First-principles data

| Crystal | Symmetry | System | Method | Calculated minimum direct energy gap [eV] |
|---|---|---|---|---|
| ordered GeS0.25Se0.25Te0.5 | P4/mmm | - | HLE17 | 0.166 |
| H6SeSBr2 | R3m | - | rev-vdW-DF2 | 4.153 |
| V2TiSrO8 | P-3m1 | P-3 symmetry prior to optimization | RS-DDH | 4.257 |
| Zn2Hg4MgTe7 | Imm2 | - | WC | 0.335 |